Relaxed structures from a DFT study of O at the Σ11 (113)[1-10] symmetric tilt grain boundary in fcc Al

They can include metastable forms and reference structures, such as a clean host or a free molecule. Learned potentials proposed many of the starting structures, and made any amorphous part.

A bicrystal and its third vector (Al154O), relaxed in r2SCAN:
155
Lattice="9.8863 4.6841 0.0007 0 9.3683 0.0008 0.0008 0.0022 26.9085" pbc="T T T"
Al 4.948 2.366 -0.002
Al 3.536 7.05 0
Al 6.36 7.05 -0.001
Al 7.772 11.734 0
Al 2.121 4.902 1.333
Al 4.946 4.902 1.333
Al 7.772 4.903 1.333
Al 0.71 9.585 1.334
Al 3.535 9.587 1.333
Al 6.361 9.586 1.333
Al 9.186 9.586 1.333
Al 0.711 2.765 2.463
Al 3.536 2.765 2.465
Al 2.122 7.448 2.465
Al 4.949 7.449 2.464
Al 7.771 7.449 2.465
Al 6.359 12.133 2.464
Al 9.185 12.132 2.466
Al 0.71 5.324 3.714
Al 3.535 5.326 3.715
Al 6.359 5.326 3.714
Al 9.183 5.324 3.716
Al 2.124 10.008 3.717
Al 4.948 10.011 3.714
Al 7.772 10.01 3.715
Al 2.123 3.19 4.891
Al 4.948 3.192 4.889
Al 0.71 7.873 4.892
Al 3.537 7.874 4.891
Al 6.359 7.876 4.89
Al 9.184 7.874 4.891
Al 7.77 12.558 4.891
Al 0.71 1.061 6.12
Al 2.124 5.743 6.12
Al 4.949 5.746 6.118
Al 7.772 5.745 6.118
Al 3.536 10.429 6.118
Al 6.358 10.431 6.118
Al 9.183 10.427 6.12
Al 0.71 3.616 7.308
Al 3.537 3.617 7.308
Al 6.36 3.614 7.307
Al 2.124 8.297 7.304
Al 4.947 8.298 7.307
Al 7.77 8.301 7.308
Al 9.183 12.981 7.305
Al 2.125 1.485 8.533
Al 0.71 6.17 8.54
Al 3.537 6.167 8.536
Al 6.361 6.171 8.535
Al 9.182 6.17 8.533
Al 4.947 10.855 8.535
Al 7.77 10.851 8.536
Al 2.124 4.037 9.712
Al 4.951 4.038 9.712
Al 7.769 4.033 9.711
Al 0.71 8.716 9.704
Al 3.538 8.717 9.712
Al 6.355 8.722 9.713
Al 9.183 8.721 9.712
Al 0.711 1.922 10.954
Al 3.536 1.914 10.957
Al 2.13 6.599 10.964
Al 4.955 6.594 10.96
Al 7.771 6.598 10.958
Al 6.352 11.278 10.96
Al 9.178 11.283 10.964
Al 0.71 4.464 12.089
Al 3.544 4.458 12.097
Al 6.37 4.458 12.104
Al 9.198 4.462 12.088
Al 2.109 9.146 12.088
Al 4.936 9.141 12.105
Al 7.763 9.142 12.097
Al 2.142 2.353 13.421
Al 0.711 6.976 13.409
Al 3.555 6.972 13.423
Al 6.357 6.996 13.429
Al 9.167 7.037 13.421
Al 4.953 11.681 13.429
Al 7.754 11.656 13.423
Al 9.01 4.441 14.704
Al 2.302 9.126 14.703
Al 0.713 4.503 14.766
Al 3.526 4.478 14.778
Al 6.291 4.459 14.779
Al 5.021 9.143 14.78
Al 7.786 9.163 14.778
O 0.713 9.578 15.563
Al 3.563 1.942 15.917
Al 0.712 2.048 15.923
Al 2.141 6.606 15.926
Al 4.955 6.606 15.926
Al 7.748 6.626 15.917
Al 6.356 11.29 15.926
Al 9.171 11.29 15.926
Al 7.754 4.037 17.187
Al 2.13 4.072 17.185
Al 4.944 4.051 17.185
Al 0.713 8.692 17.238
Al 3.558 8.721 17.187
Al 6.368 8.735 17.186
Al 9.181 8.756 17.185
Al 2.124 1.507 18.365
Al 0.713 6.181 18.375
Al 3.55 6.183 18.372
Al 6.37 6.185 18.363
Al 9.188 6.191 18.365
Al 4.942 10.869 18.363
Al 7.761 10.867 18.372
Al 0.713 3.627 19.598
Al 3.535 3.629 19.593
Al 6.357 3.633 19.595
Al 2.132 8.304 19.611
Al 4.954 8.317 19.595
Al 7.777 8.313 19.593
Al 9.179 12.988 19.612
Al 0.713 1.072 20.79
Al 2.126 5.752 20.791
Al 4.954 5.757 20.787
Al 7.773 5.755 20.783
Al 3.539 10.439 20.783
Al 6.358 10.442 20.787
Al 9.186 10.436 20.791
Al 2.127 3.199 22.009
Al 4.95 3.2 22.015
Al 0.713 7.88 22.021
Al 3.54 7.883 22.018
Al 6.361 7.884 22.015
Al 9.185 7.883 22.009
Al 7.772 12.567 22.018
Al 0.713 5.327 23.189
Al 3.539 5.332 23.19
Al 6.363 5.333 23.195
Al 9.186 5.333 23.19
Al 2.125 10.017 23.191
Al 4.949 10.017 23.195
Al 7.773 10.017 23.19
Al 0.713 2.771 24.441
Al 3.538 2.769 24.44
Al 2.126 7.452 24.44
Al 4.952 7.454 24.444
Al 7.773 7.454 24.44
Al 6.359 12.139 24.444
Al 9.185 12.136 24.441
Al 2.124 4.909 25.574
Al 4.949 4.909 25.576
Al 7.773 4.908 25.576
Al 0.713 9.592 25.575
Al 3.538 9.592 25.576
Al 6.363 9.593 25.576
Al 9.188 9.593 25.574
Al 2.124 2.367 26.905
Al 0.712 7.05 26.904
Al 9.185 7.051 26.905

A bicrystal and its third vector (Al66O), relaxed in r2SCAN:
67
Lattice="4.237 4.6841 0.002 -4.237 4.6841 0.0008 0.0038 0.008 27.0083" pbc="T T T"
Al 2.121 2.348 0.006
Al -0.705 2.355 0.009
Al 0.709 7.039 0.011
Al -3.529 4.887 1.342
Al -0.705 4.887 1.341
Al 2.12 4.89 1.348
Al -2.117 2.757 2.475
Al 0.711 2.753 2.474
Al -0.707 7.437 2.477
Al -2.117 5.32 3.729
Al 0.707 5.32 3.73
Al 3.534 5.32 3.73
Al -0.707 3.188 4.902
Al 2.121 3.191 4.906
Al 0.711 7.873 4.904
Al 0.712 1.06 6.134
Al -0.707 5.745 6.134
Al 2.121 5.748 6.143
Al -2.116 3.627 7.327
Al 0.705 3.623 7.327
Al -0.7 8.307 7.33
Al -0.704 1.5 8.555
Al -2.116 6.185 8.565
Al 0.71 6.184 8.557
Al -3.528 4.057 9.738
Al -0.705 4.057 9.738
Al 2.121 4.05 9.737
Al 0.709 1.936 10.993
Al -0.7 6.619 10.994
Al 2.122 6.625 10.973
Al -2.116 4.482 12.131
Al 0.724 4.488 12.119
Al 3.519 4.489 12.12
Al -0.698 2.337 13.445
Al 0.711 7.021 13.448
Al -2.112 7.003 13.453
Al -2.108 4.517 14.825
Al 0.568 4.468 14.754
Al 3.691 4.472 14.754
O 2.129 4.914 15.644
Al 0.719 1.955 15.994
Al -0.699 6.639 15.994
Al 2.128 6.75 15.995
Al 2.129 4.028 17.325
Al -3.519 4.079 17.275
Al -0.698 4.08 17.275
Al -0.701 1.518 18.461
Al -2.109 6.195 18.462
Al 0.719 6.202 18.463
Al -2.109 3.649 19.694
Al 0.713 3.629 19.698
Al -0.693 8.313 19.701
Al 0.714 1.075 20.886
Al -0.695 5.759 20.887
Al 2.128 5.768 20.894
Al -0.695 3.203 22.114
Al 2.128 3.197 22.12
Al 0.714 7.887 22.116
Al -2.109 5.331 23.301
Al 0.718 5.331 23.295
Al 3.539 5.331 23.295
Al 0.714 2.767 24.545
Al -0.695 7.451 24.547
Al -2.109 2.771 24.55
Al -3.516 4.901 25.681
Al -0.701 4.901 25.68
Al 2.128 4.9 25.684
